- K3SbS4 [I-43m]: r²SCAN electronic dielectric constant 3.81
- lithium barium chloride LiBaCl<sub>3</sub> [R-3c]: r²SCAN electronic dielectric constant 3.09, lowest Γ-point optical vibrational wavenumber -22 cm^-1, highest zone-centre phonon wavenumber with the longitudinal-optical (LO) correction 336 cm^-1
- KBe<sub>2</sub>Br<sub>3</sub>Cl<sub>2</sub> [C2]: PBEsol electronic dielectric constant 2.99, lowest Γ-point optical vibrational wavenumber 36 cm^-1, highest zone-centre phonon wavenumber with the longitudinal-optical (LO) correction 639 cm^-1, total hyperbolic bandwidth 211 cm^-1
- cesium gold selenide CsAuSe<sub>3</sub> [C2/c]: r²SCAN electronic dielectric constant 6.65